Formula, System, Theory, Remark, Core-hole screening contribution to the Zn 2p3/2 BE shift relative to the substrate signal [eV]
"hydroxylated wurtzite ZnO(0001), with 5.6 bridging OH per nm²", "Zn atom (in C2H5O3Zn; bonded to O, and to 2 O of the surface) of the adsorbed product of the step O-ZnEt* + O3 → O-Zn(OOOEt)* (earlier: ZnEt2 binds at O-H and loses Et as C2H6), coverage 0.92 per nm²", r2SCAN ΔSCF on r2SCAN+rVV10 geometries, "its lab check passed, but had no case like this; the slab has an unscreened polarization field; the product may have lower forms", 0.13